Calculated properties

Ru(acac)3 on Ru(10-15) precovered with 8.9 × 10¹⁴ H atoms/cm², 1.69 nm² cell, acac: acetylacetonate
functional: rev-vdW-DF2
shortest ruthenium-ruthenium bond from adsorbate to surface: 2.78 Å
d(O_ads–Ru_surf), shortest: 2.04 Å
d(C_ads–Ru_surf), shortest: 2.19 Å
maximum C–C bond distance in the adsorbate: 1.51 Å
maximum Ru-O bond length within the adsorbate: 2.21 Å
maximum C-O bond length within the adsorbate: 1.42 Å